Computed values

Compound & Symmetry & Functional & Volume [Å³/atom] \\
\hline
KRhS2 & R-3m & AM05 & 19.5 \\